Calculations on the (110) surface of GeSe2 (I-42d) (6.4 Å film) with PBE yield a surface energy σ of 0.4 J m-2.
Calculations on a (001)-oriented ZrNi4As2 surface (P4_2/mnm) (9.3 Å thick film) with PBEsol yield an average nearest-neighbor distance of 2.374 Å, a film thickness measured between the outermost atomic centers of 7.764 Å and a closest atom–atom distance of 2.275 Å.
Calculations on a 2D form of Si3C5 with PBEsol yield an electron affinity χ of 3.6 eV.
Calculations on Zr3V (Fm-3m) with PBE yield a ρ of 6.449 g/cm^3, an average nearest-neighbor distance of 3.005 Å, an a-axis length of 6.940 Å, an average distance from V to its 8 nearest neighbors of 3.005 Å and an average distance from Zr to its 8 nearest neighbors of 3.005 Å.
Calculations on a neutral O interstitial in FeAl6 (Cmcm) (28-atom cell) with PBEsol yield a maximum host-atom displacement Δr_max of 0.442 Å.
Calculations on Ba2Sn2HfZr3O12 (Cm) with MACE-MPA-0+D3(BJ) (machine-learned potential) yield an aggregate shear-wave velocity VS of 3.244 km/s and a Debye temperature (elastic) of 437.5 K.
Calculations on a (11-20)-oriented Na2PtC2 surface (P-3m1) (9.1 Å thick film) with HSE06@PBE yield an ionization energy of 4.1 eV.
Calculations on a slab model of the (111) surface of SrBi3 (thickness ≈ 12 Å, P substituted for the outermost Bi) with PBEsol yield a work function of 3.7 eV.